r2SCAN run on (0001) Ta2WCo9 surface (space group P-3m1, no. 164), 18.6 Å film finished: density of electronic states g(E) within roughly 0.2 eV on either side of the Fermi level = 0.949 states/eV per atom
rVV10 run on NbCr (space group Pm-3m, no. 221) finished: density of electronic states g(E) within roughly 0.2 eV on either side of the Fermi level = 0.926 states/eV per atom, average Fermi velocity = 5.177 10⁵ m/s, Hill shear modulus = 61.05 GPa, Young's modulus E in the Hill approximation = 166.5 GPa, elastic modulus C11 = 345.6 GPa, elastic modulus C12 = 133.2 GPa